Compound	Space group	Functional	Remark	Bulk modulus [GPa]
Al2RhRu2Ti	#65	DFT-HSE06	-	230
MgCdPt2In2	P-4m2	HSEsol	-	101
TlSbCl6	#12	DFT-PBEsol	-	7
Zn2LiNaCs2Se4	#21	PET-OMat-S (machine-learned potential)	-	21
Rh2Zr2AsP	#115	SevenNet-0 (machine-learned potential)	-	145
Hf3TaN	Pm-3m	PET-OMAD-S (machine-learned potential)	-	157
I3BrCl4	#6	HSE06+D3(BJ)	-	9
SrP4	#14	DFT-PBEsol	-	46
AlBAsSb	#25	PET-MAD-S 1.6 (machine-learned potential)	-	76
InAl3N2As2	P3m1	DFT-PBEsol	-	97
LiTlI2	Cmcm	SevenNet-l3i5 (machine-learned potential)	doubtful: the cell is unstable against strain in DFT	15
AgRhMo	#44	PET-OMat-S (machine-learned potential)	-	182